Relaxed structures from a DFT study of these cases:
- a layer of atomic O on the W(110) surface; 5.3 O atoms/nm²
- subsurface interstitial O under the W(110) surface
- inward diffusion of O at the W(110) surface
- outward diffusion of O at the W(110) surface
- the transition state for diffusion of O into the W(110) surface

They can include metastable forms, forms that only their symmetry keeps from distorting, and reference structures, such as a clean host or a free molecule. Many lattices were held, and may come from another functional. Learned potentials proposed many of the starting structures, and made any amorphous part.

A slab (3 O and 48 W atoms), relaxed in rev-vdW-DF2 with the first 16 atoms held:
51
Lattice="7.7703 0 0 -2.5901 7.3259 0 0 0 24.7" pbc="T T F"
W 0 0 5.5
W 2.59 0.916 5.5
W 5.18 1.831 5.5
W 0 2.747 5.5
W 2.59 3.663 5.5
W 5.18 4.579 5.5
W 0 5.494 5.5
W 2.59 6.41 5.5
W 3.885 0 7.743
W 6.475 0.916 7.743
W 1.295 1.831 7.743
W 3.885 2.747 7.743
W -1.295 3.663 7.743
W 1.295 4.579 7.743
W 3.885 5.494 7.743
W -1.295 6.41 7.743
W 2.592 0.918 9.99
W 5.18 1.831 9.99
W 0 2.747 9.991
W 2.59 3.662 9.99
W 5.18 4.578 9.991
W -0.003 5.492 9.989
W 2.59 6.41 9.991
W 5.178 7.323 9.989
W 6.476 0.915 12.225
W 1.292 1.83 12.223
W 3.885 2.747 12.241
W -1.293 3.664 12.231
W 1.294 4.579 12.225
W 3.885 5.497 12.231
W -1.292 6.414 12.227
W 1.295 7.323 12.223
W -0.001 0.017 14.488
W 2.586 0.911 14.494
W 5.178 1.829 14.469
W -0.006 2.75 14.476
W 2.589 3.66 14.469
W 5.198 4.604 14.498
W 0.016 5.5 14.488
W 2.595 6.406 14.476
W 3.946 2.834 16.645
W 3.89 0.065 16.674
W 6.537 0.906 16.691
W 1.355 1.858 16.674
W 6.471 3.578 16.652
W 1.265 4.634 16.691
W 3.806 5.462 16.651
W -1.296 6.409 16.743
O 2.993 1.485 17.879
O -0.419 4.933 17.906
O 4.791 6.743 17.906

A slab (3 O and 48 W atoms), relaxed in rev-vdW-DF2 with the first 16 atoms held:
51
Lattice="7.7703 0 0 -2.5901 7.3259 0 0 0 24.7" pbc="T T F"
W 0 0 5.5
W 2.59 0.916 5.5
W 5.18 1.831 5.5
W 0 2.747 5.5
W 2.59 3.663 5.5
W 5.18 4.579 5.5
W 0 5.494 5.5
W 2.59 6.41 5.5
W 3.885 0 7.743
W 6.475 0.916 7.743
W 1.295 1.831 7.743
W 3.885 2.747 7.743
W -1.295 3.663 7.743
W 1.295 4.579 7.743
W 3.885 5.494 7.743
W -1.295 6.41 7.743
W 2.59 0.918 9.986
W 5.18 1.83 9.992
W 0 2.746 9.988
W 2.591 3.663 9.994
W 5.182 4.58 9.986
W 0 5.496 9.994
W 2.592 6.412 9.985
W 5.179 7.325 9.992
W 3.887 0 12.233
W 6.477 0.919 12.224
W 1.292 1.832 12.231
W 3.886 2.751 12.228
W -1.293 3.661 12.231
W 1.293 4.575 12.22
W 3.885 5.496 12.233
W -1.292 6.412 12.228
W 2.575 6.389 14.445
W 7.765 0.004 14.497
W 2.598 0.926 14.478
W 5.186 1.828 14.497
W -0.009 2.735 14.492
W 2.58 3.656 14.491
W 5.187 4.59 14.478
W -0.003 5.482 14.491
W 6.43 0.851 16.628
W 3.851 2.737 16.625
W 1.347 4.651 16.622
W -1.293 6.374 16.625
W 3.875 5.471 16.697
W 1.277 7.308 16.697
W 1.256 1.809 16.769
W 6.467 3.619 16.769
O 2.96 1.432 17.908
O -0.4 2.181 17.933
O 5.544 5.099 17.908

A slab (3 O and 48 W atoms), relaxed in rev-vdW-DF2 with the first 16 atoms held:
51
Lattice="7.7703 0 0 -2.5901 7.3259 0 0 0 24.7" pbc="T T F"
W 0 0 5.5
W 2.59 0.916 5.5
W 5.18 1.831 5.5
W 0 2.747 5.5
W 2.59 3.663 5.5
W 5.18 4.579 5.5
W 0 5.494 5.5
W 2.59 6.41 5.5
W 3.885 0 7.743
W 6.475 0.916 7.743
W 1.295 1.831 7.743
W 3.885 2.747 7.743
W -1.295 3.663 7.743
W 1.295 4.579 7.743
W 3.885 5.494 7.743
W -1.295 6.41 7.743
W 7.768 0.001 9.988
W 2.588 0.916 9.99
W 5.181 1.833 9.989
W 0.001 2.749 9.992
W 2.592 3.665 9.99
W 5.182 4.58 9.992
W 0.001 5.495 9.99
W 2.591 6.412 9.991
W 3.887 0.004 12.226
W 6.478 0.918 12.234
W 1.296 1.834 12.226
W 3.883 2.744 12.221
W 6.472 3.661 12.225
W 1.294 4.578 12.233
W 3.888 5.491 12.231
W -1.293 6.411 12.228
W 2.583 0.909 14.473
W 5.17 1.825 14.489
W -0.01 2.741 14.511
W 2.573 3.644 14.498
W 5.164 4.557 14.483
W -0.013 5.484 14.462
W 2.588 6.398 14.482
W 5.18 7.316 14.47
W 3.921 5.516 16.642
W -1.32 6.37 16.632
W 1.206 7.267 16.61
W 6.361 0.845 16.693
W 1.228 1.744 16.697
W 3.84 2.69 16.745
W -1.255 3.669 16.718
W 1.334 4.586 16.725
O 5.548 2.312 17.908
O 0.411 3.175 17.896
O 3.009 4.191 17.903

A slab (3 O and 48 W atoms), relaxed in rev-vdW-DF2 with the first 16 atoms held:
51
Lattice="7.7703 0 0 -2.5901 7.3259 0 0 0 24.7" pbc="T T F"
W 0 0 5.5
W 2.59 0.916 5.5
W 5.18 1.831 5.5
W 0 2.747 5.5
W 2.59 3.663 5.5
W 5.18 4.579 5.5
W 0 5.494 5.5
W 2.59 6.41 5.5
W 3.885 0 7.743
W 6.475 0.916 7.743
W 1.295 1.831 7.743
W 3.885 2.747 7.743
W -1.295 3.663 7.743
W 1.295 4.579 7.743
W 3.885 5.494 7.743
W -1.295 6.41 7.743
W 0.001 0.003 9.989
W 2.59 0.916 9.991
W 5.18 1.833 9.989
W 0 2.75 9.991
W 2.592 3.663 9.989
W 5.182 4.581 9.994
W 0.002 5.496 9.989
W 2.593 6.411 9.991
W 3.892 0.002 12.226
W 6.478 0.916 12.225
W 1.295 1.838 12.226
W 3.886 2.749 12.232
W 6.473 3.661 12.225
W 1.295 4.581 12.225
W 3.884 5.492 12.225
W -1.296 6.409 12.237
W 2.587 0.911 14.471
W 5.182 1.82 14.494
W -0.008 2.738 14.479
W 2.579 3.661 14.494
W 5.165 4.557 14.528
W -0.012 5.477 14.462
W 2.584 6.399 14.479
W 5.168 7.309 14.462
W 1.228 1.746 16.607
W -1.286 6.422 16.647
W 1.236 7.234 16.607
W 6.417 0.916 16.713
W 3.794 2.619 16.733
W -1.272 3.688 16.724
W 1.315 4.523 16.713
W 3.901 5.524 16.724
O 5.501 2.313 17.904
O 2.937 4.126 17.904
O 5.567 5.126 17.902

A slab (3 O and 48 W atoms), relaxed in rev-vdW-DF2 with the first 16 atoms held:
51
Lattice="7.7703 0 0 -2.5901 7.3259 0 0 0 24.7" pbc="T T F"
W 0 0 5.5
W 2.59 0.916 5.5
W 5.18 1.831 5.5
W 0 2.747 5.5
W 2.59 3.663 5.5
W 5.18 4.579 5.5
W 0 5.494 5.5
W 2.59 6.41 5.5
W 3.885 0 7.743
W 6.475 0.916 7.743
W 1.295 1.831 7.743
W 3.885 2.747 7.743
W -1.295 3.663 7.743
W 1.295 4.579 7.743
W 3.885 5.494 7.743
W -1.295 6.41 7.743
W -0.001 0.002 9.987
W 2.589 0.914 9.991
W 5.181 1.833 9.991
W 0.001 2.748 9.99
W 2.589 3.661 9.989
W 5.182 4.58 9.991
W 0 5.492 9.988
W 2.591 6.412 9.992
W 3.887 0.005 12.226
W 6.474 0.916 12.235
W 1.298 1.832 12.229
W 3.886 2.746 12.224
W 6.47 3.663 12.231
W 1.298 4.579 12.231
W 3.883 5.49 12.223
W -1.295 6.411 12.228
W 2.595 0.927 14.489
W 5.178 1.822 14.505
W 0.005 2.75 14.488
W 2.593 3.663 14.493
W 5.174 4.555 14.479
W -0.006 5.512 14.454
W 2.588 6.401 14.499
W 5.171 7.307 14.459
W 1.274 1.74 16.638
W -1.287 3.723 16.634
W -1.291 6.407 16.625
W 6.494 0.978 16.723
W 1.243 4.5 16.703
W 3.916 5.556 16.686
W 1.259 7.206 16.676
W 3.874 2.769 16.786
O 5.541 2.409 17.903
O 2.171 3.115 17.907
O 2.922 6.91 17.884

A slab (3 O and 48 W atoms), relaxed in rev-vdW-DF2 with the first 16 atoms held:
51
Lattice="7.7703 0 0 -2.5901 7.3259 0 0 0 24.7" pbc="T T F"
W 0 0 5.5
W 2.59 0.916 5.5
W 5.18 1.831 5.5
W 0 2.747 5.5
W 2.59 3.663 5.5
W 5.18 4.579 5.5
W 0 5.494 5.5
W 2.59 6.41 5.5
W 3.885 0 7.743
W 6.475 0.916 7.743
W 1.295 1.831 7.743
W 3.885 2.747 7.743
W -1.295 3.663 7.743
W 1.295 4.579 7.743
W 3.885 5.494 7.743
W -1.295 6.41 7.743
W 0.002 -0.001 9.983
W 2.59 0.917 9.99
W 5.179 1.835 9.993
W -0.002 2.749 9.99
W 2.593 3.665 9.993
W 5.182 4.58 9.994
W 0 5.496 9.988
W 2.594 6.408 9.99
W 3.888 0.003 12.227
W 6.477 0.917 12.23
W 1.295 1.839 12.218
W 3.884 2.752 12.248
W -1.296 3.667 12.23
W 1.303 4.575 12.238
W 3.892 5.494 12.224
W -1.295 6.412 12.226
W 2.578 0.886 14.436
W 5.23 1.859 14.48
W 0.006 2.755 14.481
W 2.584 3.708 14.508
W 5.168 4.576 14.517
W -0.016 5.481 14.471
W 2.595 6.4 14.479
W -2.582 7.322 14.457
O 3.745 1.648 15.976
W 1.263 1.794 16.606
W 6.589 0.967 16.725
W -1.286 3.722 16.678
W 3.908 5.674 16.695
W -1.293 6.406 16.665
W 1.264 7.075 16.651
W 1.251 4.496 16.755
W 3.821 3.16 17.245
O 5.535 2.3 17.9
O 2.829 4.525 18.156

A slab (3 O and 48 W atoms), relaxed in rev-vdW-DF2 with the first 16 atoms held:
51
Lattice="7.7703 0 0 -2.5901 7.3259 0 0 0 24.7" pbc="T T F"
W 0 0 5.5
W 2.59 0.916 5.5
W 5.18 1.831 5.5
W 0 2.747 5.5
W 2.59 3.663 5.5
W 5.18 4.579 5.5
W 0 5.494 5.5
W 2.59 6.41 5.5
W 3.885 0 7.743
W 6.475 0.916 7.743
W 1.295 1.831 7.743
W 3.885 2.747 7.743
W -1.295 3.663 7.743
W 1.295 4.579 7.743
W 3.885 5.494 7.743
W -1.295 6.41 7.743
W 0 0 9.988
W 2.592 0.919 9.99
W 5.18 1.832 9.991
W -0.002 2.748 9.991
W 2.591 3.663 9.991
W 5.182 4.581 9.991
W 0 5.495 9.988
W 2.591 6.408 9.991
W 6.469 0.91 12.23
W 1.288 1.828 12.233
W 3.88 2.74 12.229
W 6.469 3.657 12.237
W 1.292 4.571 12.23
W 3.881 5.486 12.237
W -1.286 6.423 12.208
W 1.294 7.318 12.233
W 5.251 4.678 14.438
W 7.746 0.006 14.468
W 2.548 0.856 14.491
W 5.145 1.759 14.503
W -0.035 2.75 14.502
W 2.533 3.606 14.503
W 0.014 5.473 14.468
W 2.605 6.378 14.502
O 4.3 3.333 15.588
W 1.19 1.698 16.64
W 1.204 7.183 16.64
W -1.14 3.751 16.734
W 3.917 5.67 16.734
W -1.332 6.358 16.721
W 6.342 0.909 16.776
W 1.333 4.451 16.776
W 3.642 2.405 17.162
O 5.608 2.475 17.965
O 3.054 4.281 17.965

A slab (3 O and 48 W atoms), relaxed in rev-vdW-DF2 with the first 16 atoms held:
51
Lattice="7.7703 0 0 -2.5901 7.3259 0 0 0 24.7" pbc="T T F"
W 0 0 5.5
W 2.59 0.916 5.5
W 5.18 1.831 5.5
W 0 2.747 5.5
W 2.59 3.663 5.5
W 5.18 4.579 5.5
W 0 5.494 5.5
W 2.59 6.41 5.5
W 3.885 0 7.743
W 6.475 0.916 7.743
W 1.295 1.831 7.743
W 3.885 2.747 7.743
W -1.295 3.663 7.743
W 1.295 4.579 7.743
W 3.885 5.494 7.743
W -1.295 6.41 7.743
W -0.001 0.004 9.993
W 2.585 0.922 9.988
W 5.182 1.836 9.995
W -0.003 2.744 9.992
W 2.592 3.665 9.99
W 5.185 4.579 9.993
W 0.002 5.495 9.986
W 2.591 6.41 9.988
W 3.881 0.005 12.204
W 6.479 0.923 12.25
W 1.3 1.839 12.238
W 3.896 2.745 12.24
W -1.284 3.664 12.232
W 1.287 4.563 12.208
W 3.894 5.49 12.225
W -1.294 6.413 12.239
W 2.522 6.334 14.353
W 0.054 0.02 14.491
W 2.617 0.93 14.479
W 5.186 1.891 14.506
W 0.006 2.759 14.526
W 2.599 3.666 14.517
W 5.195 4.569 14.526
W -0.007 5.497 14.467
O 3.574 7.125 15.838
W 1.252 7.305 16.599
W 1.323 1.786 16.65
W -1.189 3.828 16.713
W 1.387 4.553 16.739
W -1.2 6.429 16.727
W 3.928 2.659 16.771
W 4.043 5.474 16.807
W 6.593 1.204 17.112
O 3.109 4.201 17.974
O 5.628 2.595 18.091

A slab (3 O and 48 W atoms), relaxed in rev-vdW-DF2 with the first 16 atoms held:
51
Lattice="7.7703 0 0 -2.5901 7.3259 0 0 0 24.7" pbc="T T F"
W 0 0 5.5
W 2.59 0.916 5.5
W 5.18 1.831 5.5
W 0 2.747 5.5
W 2.59 3.663 5.5
W 5.18 4.579 5.5
W 0 5.494 5.5
W 2.59 6.41 5.5
W 3.885 0 7.743
W 6.475 0.916 7.743
W 1.295 1.831 7.743
W 3.885 2.747 7.743
W -1.295 3.663 7.743
W 1.295 4.579 7.743
W 3.885 5.494 7.743
W -1.295 6.41 7.743
W 2.589 0.916 9.992
W 5.18 1.835 9.994
W -0.005 2.747 9.988
W 2.592 3.661 9.989
W 5.178 4.576 9.993
W -0.002 5.495 9.987
W 2.591 6.413 9.987
W 5.177 7.324 9.988
W 6.465 0.916 12.248
W 1.283 1.827 12.217
W 3.887 2.737 12.24
W 6.468 3.652 12.246
W 1.283 4.579 12.211
W 3.883 5.489 12.24
W -1.297 6.404 12.218
W 1.3 7.325 12.222
W 2.572 0.867 14.44
W 2.506 3.633 14.441
W -0.004 2.727 14.508
W 5.214 4.596 14.466
W 0.013 5.489 14.462
W 2.617 6.411 14.485
W -2.585 7.317 14.476
W 5.164 1.819 14.582
O 4.063 3.375 15.751
W -1.222 6.384 16.644
W 1.316 7.314 16.634
W 1.45 1.776 16.653
W -1.114 3.693 16.738
W 1.301 4.553 16.714
W 3.963 5.628 16.651
W 6.616 0.853 16.776
W 4.304 2.422 17.486
O 2.455 3.174 17.814
O 6.11 2.304 18.238

A slab (3 O and 48 W atoms), relaxed in rev-vdW-DF2 with the first 16 atoms held:
51
Lattice="7.7703 0 0 -2.5901 7.3259 0 0 0 24.7" pbc="T T F"
W 0 0 5.5
W 2.59 0.916 5.5
W 5.18 1.831 5.5
W 0 2.747 5.5
W 2.59 3.663 5.5
W 5.18 4.579 5.5
W 0 5.494 5.5
W 2.59 6.41 5.5
W 3.885 0 7.743
W 6.475 0.916 7.743
W 1.295 1.831 7.743
W 3.885 2.747 7.743
W -1.295 3.663 7.743
W 1.295 4.579 7.743
W 3.885 5.494 7.743
W -1.295 6.41 7.743
W 0.001 0.009 10.001
W 2.573 0.891 9.976
W 5.188 1.836 9.989
W 0.014 2.749 9.99
W 2.591 3.672 9.99
W 5.192 4.596 9.979
W 0.008 5.498 10.001
W 2.587 6.424 9.991
W 3.789 2.613 12.115
W -1.195 3.67 12.231
W 3.859 5.59 12.233
W 6.48 0.95 12.273
W 1.284 1.837 12.253
W 1.326 4.595 12.273
W -1.263 6.455 12.273
W 1.303 7.318 12.253
O 4.766 3.989 13.106
W 0.036 0.057 14.531
W 2.622 0.964 14.544
W 0.04 5.548 14.531
W 5.225 1.83 14.591
W 0.025 2.808 14.58
W 2.573 3.706 14.592
W 2.638 6.455 14.58
W 5.283 4.727 14.842
W 3.839 0.001 16.688
W 1.308 1.79 16.688
W 6.436 1.012 16.794
W 3.871 2.731 16.817
W -1.143 3.799 16.837
W 1.396 4.577 16.795
W 3.961 5.685 16.836
W -1.252 6.473 16.828
O 5.606 2.477 18.002
O 3.053 4.282 18.002

A slab (3 O and 48 W atoms), relaxed in rev-vdW-DF2 with the first 16 atoms held:
51
Lattice="7.7703 0 0 -2.5901 7.3259 0 0 0 24.7" pbc="T T F"
W 0 0 5.5
W 2.59 0.916 5.5
W 5.18 1.831 5.5
W 0 2.747 5.5
W 2.59 3.663 5.5
W 5.18 4.579 5.5
W 0 5.494 5.5
W 2.59 6.41 5.5
W 3.885 0 7.743
W 6.475 0.916 7.743
W 1.295 1.831 7.743
W 3.885 2.747 7.743
W -1.295 3.663 7.743
W 1.295 4.579 7.743
W 3.885 5.494 7.743
W -1.295 6.41 7.743
W 0 0.01 9.995
W 2.591 0.923 9.991
W 5.188 1.845 10.003
W -0.019 2.722 9.97
W 2.604 3.654 9.969
W 5.179 4.59 10.011
W -0.002 5.5 9.983
W 2.602 6.416 10.005
W 1.24 4.445 12.077
W 3.891 0.087 12.213
W 1.316 1.827 12.239
W 6.503 0.941 12.277
W 3.898 2.785 12.264
W -1.29 3.674 12.264
W 3.945 5.516 12.252
W -1.307 6.428 12.257
O 1.671 5.799 13.424
W 0.099 0.078 14.543
W 0.048 2.816 14.546
W 2.642 1.013 14.558
W 5.246 1.9 14.554
W 2.652 3.682 14.582
W 5.209 4.628 14.583
W -0.017 5.552 14.562
W 2.826 6.584 14.794
W 3.872 0.038 16.711
W 1.317 1.824 16.691
W -1.164 3.797 16.734
W 3.904 2.775 16.804
W 1.4 4.591 16.799
W 4.035 5.662 16.832
W -1.233 6.46 16.768
W 6.536 1.044 16.866
O 5.641 2.504 17.997
O 3.068 4.284 17.994

A slab (3 O and 48 W atoms), relaxed in rev-vdW-DF2 with the first 16 atoms held:
51
Lattice="7.7703 0 0 -2.5901 7.3259 0 0 0 24.7" pbc="T T F"
W 0 0 5.5
W 2.59 0.916 5.5
W 5.18 1.831 5.5
W 0 2.747 5.5
W 2.59 3.663 5.5
W 5.18 4.579 5.5
W 0 5.494 5.5
W 2.59 6.41 5.5
W 3.885 0 7.743
W 6.475 0.916 7.743
W 1.295 1.831 7.743
W 3.885 2.747 7.743
W -1.295 3.663 7.743
W 1.295 4.579 7.743
W 3.885 5.494 7.743
W -1.295 6.41 7.743
W 7.756 0.006 9.965
W 2.595 0.923 10.001
W 5.183 1.846 10.003
W 0.005 2.746 10.012
W 2.602 3.67 10.003
W 5.162 4.553 9.969
W 0.011 5.483 9.965
W 2.588 6.414 10.012
W -1.362 6.315 12.046
W 3.95 0.035 12.229
W 1.306 1.904 12.229
W 6.493 0.931 12.266
W 3.894 2.76 12.272
W -1.284 3.667 12.266
W 1.304 4.6 12.266
W 3.885 5.506 12.266
O -0.817 7.086 13.739
W 7.721 0.042 14.591
W 5.244 1.895 14.576
W 0.044 2.775 14.564
W 2.629 3.745 14.576
W 5.19 4.592 14.572
W 0.056 5.462 14.591
W 2.602 6.461 14.564
W 2.743 1.132 14.715
W 1.299 1.809 16.724
W -1.201 3.764 16.744
W 3.949 5.617 16.744
W 1.273 7.322 16.724
W 6.432 0.971 16.833
W 1.362 4.557 16.833
W -1.299 6.405 16.799
W 3.921 2.798 16.895
O 5.632 2.486 18.032
O 3.056 4.308 18.032

A slab (3 O and 48 W atoms), relaxed in rev-vdW-DF2 with the first 16 atoms held:
51
Lattice="7.7703 0 0 -2.5901 7.3259 0 0 0 24.7" pbc="T T F"
W 0 0 5.5
W 2.59 0.916 5.5
W 5.18 1.831 5.5
W 0 2.747 5.5
W 2.59 3.663 5.5
W 5.18 4.579 5.5
W 0 5.494 5.5
W 2.59 6.41 5.5
W 3.885 0 7.743
W 6.475 0.916 7.743
W 1.295 1.831 7.743
W 3.885 2.747 7.743
W -1.295 3.663 7.743
W 1.295 4.579 7.743
W 3.885 5.494 7.743
W -1.295 6.41 7.743
W 2.591 0.915 9.993
W 5.181 1.833 9.985
W 0 2.749 9.993
W 2.593 3.665 9.986
W 5.18 4.58 9.993
W 0 5.494 9.986
W 2.592 6.409 9.993
W 5.179 7.325 9.987
W 3.89 0.003 12.217
W 6.477 0.918 12.232
W 1.295 1.831 12.223
W 3.885 2.743 12.232
W 6.474 3.66 12.221
W 1.293 4.579 12.233
W 3.886 5.492 12.23
W -1.293 6.41 12.233
W 0.002 5.492 14.438
W 2.591 0.904 14.477
W 5.175 1.828 14.477
W -0.015 2.745 14.496
W 2.577 3.648 14.482
W 5.174 4.572 14.509
W 2.595 6.41 14.496
W 5.178 7.322 14.482
W 1.316 1.812 16.588
W -1.233 3.7 16.639
W 3.871 5.504 16.646
W 1.222 7.264 16.599
W 3.859 2.701 16.741
W 1.301 4.568 16.714
W -1.315 6.37 16.716
W 6.417 0.922 16.78
O 5.563 2.414 17.919
O 2.956 4.186 17.923
O 4.844 6.867 17.918

A slab (3 O and 48 W atoms), relaxed in rev-vdW-DF2 with the first 16 atoms held:
51
Lattice="7.7703 0 0 -2.5901 7.3259 0 0 0 24.7" pbc="T T F"
W 0 0 5.5
W 2.59 0.916 5.5
W 5.18 1.831 5.5
W 0 2.747 5.5
W 2.59 3.663 5.5
W 5.18 4.579 5.5
W 0 5.494 5.5
W 2.59 6.41 5.5
W 3.885 0 7.743
W 6.475 0.916 7.743
W 1.295 1.831 7.743
W 3.885 2.747 7.743
W -1.295 3.663 7.743
W 1.295 4.579 7.743
W 3.885 5.494 7.743
W -1.295 6.41 7.743
W -0.001 0.001 9.987
W 2.59 0.916 9.992
W 5.18 1.834 9.989
W 0.001 2.747 9.992
W 2.593 3.664 9.989
W 5.183 4.582 9.993
W 0.002 5.494 9.987
W 2.59 6.411 9.992
W 3.889 0.001 12.225
W 6.476 0.917 12.229
W 1.295 1.835 12.225
W 3.883 2.745 12.23
W 6.475 3.661 12.226
W 1.296 4.58 12.229
W 3.884 5.493 12.226
W -1.292 6.414 12.234
W 2.587 0.911 14.5
W 5.173 1.812 14.492
W -0.008 2.735 14.486
W 2.574 3.65 14.492
W 5.17 4.564 14.489
W -0.004 5.48 14.462
W 2.581 6.399 14.486
W 5.168 7.317 14.462
W -1.368 6.306 16.631
W 6.43 0.909 16.709
W 1.251 1.707 16.681
W 3.887 2.75 16.743
W -1.256 3.668 16.653
W 1.304 4.534 16.709
W 3.877 5.533 16.653
W 1.193 7.243 16.681
O 2.887 1.336 17.882
O 5.58 2.347 17.909
O 2.943 4.212 17.909

A slab (3 O and 48 W atoms), relaxed in rev-vdW-DF2 with the first 16 atoms held:
51
Lattice="7.7703 0 0 -2.5901 7.3259 0 0 0 24.7" pbc="T T F"
W 0 0 5.5
W 2.59 0.916 5.5
W 5.18 1.831 5.5
W 0 2.747 5.5
W 2.59 3.663 5.5
W 5.18 4.579 5.5
W 0 5.494 5.5
W 2.59 6.41 5.5
W 3.885 0 7.743
W 6.475 0.916 7.743
W 1.295 1.831 7.743
W 3.885 2.747 7.743
W -1.295 3.663 7.743
W 1.295 4.579 7.743
W 3.885 5.494 7.743
W -1.295 6.41 7.743
W -0.001 0.001 10.004
W 2.575 0.921 9.968
W 5.185 1.837 9.994
W 0.001 2.759 10.004
W 2.593 3.663 10.004
W 5.19 4.584 10.005
W -0.014 5.473 9.973
W 2.602 6.399 9.969
W 1.24 7.247 12.063
W 6.527 0.942 12.227
W 3.897 2.798 12.225
W 1.305 1.845 12.25
W -1.291 3.67 12.263
W 1.304 4.583 12.27
W 3.893 5.504 12.26
W -1.293 6.416 12.271
O 4.309 0.549 13.844
W 7.758 0.017 14.529
W 0.003 5.487 14.531
W 2.488 0.974 14.578
W 0.035 2.797 14.571
W 2.62 3.642 14.554
W 5.211 4.619 14.584
W 2.682 6.309 14.63
W 5.317 1.996 14.68
W 1.281 1.752 16.732
W 1.219 7.229 16.75
W 6.441 0.928 16.829
W 3.871 2.681 16.844
W -1.205 3.738 16.783
W 1.345 4.545 16.817
W 3.974 5.563 16.799
W -1.291 6.387 16.753
O 5.599 2.416 18.01
O 3.006 4.205 17.999

A slab (3 O and 48 W atoms), relaxed in rev-vdW-DF2 with the first 16 atoms held:
51
Lattice="7.7703 0 0 -2.5901 7.3259 0 0 0 24.7" pbc="T T F"
W 0 0 5.5
W 2.59 0.916 5.5
W 5.18 1.831 5.5
W 0 2.747 5.5
W 2.59 3.663 5.5
W 5.18 4.579 5.5
W 0 5.494 5.5
W 2.59 6.41 5.5
W 3.885 0 7.743
W 6.475 0.916 7.743
W 1.295 1.831 7.743
W 3.885 2.747 7.743
W -1.295 3.663 7.743
W 1.295 4.579 7.743
W 3.885 5.494 7.743
W -1.295 6.41 7.743
W 0.013 0.003 9.994
W 2.588 0.921 9.988
W 5.192 1.847 9.973
W 0.007 2.753 10.005
W 2.588 3.679 9.989
W 5.184 4.588 10.005
W -0.019 5.467 9.97
W 2.599 6.411 9.99
W 1.195 7.186 12.099
W 6.568 0.927 12.241
W 3.863 2.839 12.226
W 1.327 1.849 12.266
W -1.264 3.705 12.27
W 1.307 4.573 12.262
W 3.891 5.524 12.276
W -1.3 6.413 12.265
O 4.746 1.232 13.112
W 0.035 0.057 14.54
W 0.045 5.541 14.527
W 2.596 0.974 14.581
W 0.051 2.813 14.565
W 2.64 3.71 14.577
W 5.228 4.637 14.579
W 2.664 6.42 14.607
W 5.316 1.996 14.812
W 3.869 0.003 16.672
W 1.322 1.783 16.674
W 3.954 5.621 16.738
W -1.266 6.411 16.742
W -1.164 3.791 16.818
W 1.365 4.58 16.82
W 6.49 0.988 16.907
W 3.904 2.756 16.921
O 3.024 4.315 18.018
O 5.642 2.49 18.082

A slab (3 O and 48 W atoms), relaxed in rev-vdW-DF2 with the first 16 atoms held:
51
Lattice="7.7703 0 0 -2.5901 7.3259 0 0 0 24.7" pbc="T T F"
W 0 0 5.5
W 2.59 0.916 5.5
W 5.18 1.831 5.5
W 0 2.747 5.5
W 2.59 3.663 5.5
W 5.18 4.579 5.5
W 0 5.494 5.5
W 2.59 6.41 5.5
W 3.885 0 7.743
W 6.475 0.916 7.743
W 1.295 1.831 7.743
W 3.885 2.747 7.743
W -1.295 3.663 7.743
W 1.295 4.579 7.743
W 3.885 5.494 7.743
W -1.295 6.41 7.743
W 0.005 0 9.99
W 2.591 0.916 9.994
W 5.181 1.835 9.989
W 0 2.749 9.989
W 2.589 3.664 9.987
W 5.18 4.579 9.987
W 0.001 5.496 9.993
W 2.591 6.411 9.992
W 3.896 0.012 12.229
W 6.486 0.918 12.221
W 1.305 1.838 12.232
W 3.883 2.755 12.229
W 6.473 3.664 12.218
W 1.299 4.584 12.241
W 3.894 5.494 12.222
W -1.286 6.419 12.247
W 0.011 0.006 14.472
W 2.617 0.953 14.534
W 5.2 1.887 14.467
W -0.018 2.742 14.469
W 2.561 3.662 14.502
W 5.157 4.586 14.507
W -0.037 5.441 14.457
W 2.678 6.449 14.473
O 1.018 6.753 15.601
W 6.371 0.928 16.709
W 1.163 1.758 16.674
W -1.278 3.722 16.665
W 1.315 4.333 16.743
W 3.867 5.575 16.705
W 3.812 2.646 16.8
W -1.495 6.368 16.762
W 3.322 0.22 17.365
O 5.548 2.409 17.918
O 3.02 4.231 17.939
